Calculations on a random solid solution of B₀.₈₇₅Ga₀.₁₂₅N (P6₃/mmc) with DFT-HSE06 (remark: The cell didn't keep the structure that is given, since its atoms moved up to 1.2 Å from their sites, so its values are those of a distorted form) yield a computed VBM–CBM gap of 5.19 eV.

With DFT-HSE06, we obtain for a random alloy of In0.875Mo0.125P (F-43m) a computed VBM–CBM gap of 0.54 eV.